DFT results

[TASK] an O vacancy with added S near the interface of amorphous Al2O3 on amorphous In3GaZn2O8, 0.4 Å into the amorphous Al2O3 from interface 1 (remark: one site in one model; a metastable level in HSE06; the glass itself may hold the carrier; the passivant doesn't stay bonded at the defect; includes a wider rearrangement of the stack; its depth differs with its charge; the same calculation in HSE06 missed its lab check): Fermi level above the amorphous In₃GaZn₂O₈ VBM at which charge states +6 and +5 have equal formation energy = 0.58 eV
[HSE06] In on Hf's site near the interface of amorphous HfO2 on amorphous In3GaZn2O8, 2.1 Å into the amorphous HfO2 from interface 1, at a site bonded to 8 O (remark: one site in one model; a metastable level; this method missed its lab check): Fermi level above the amorphous In₃GaZn₂O₈ VBM at which charge states 0 and -1 have equal formation energy = 0.71 eV, EC − Et (0/-1, a-In₃GaZn₂O₈) = 1.56 eV, Fermi level above the amorphous HfO₂ VBM at which charge states 0 and -1 have equal formation energy = 1.14 eV, EC − Et (0/-1, a-HfO₂) = 4.41 eV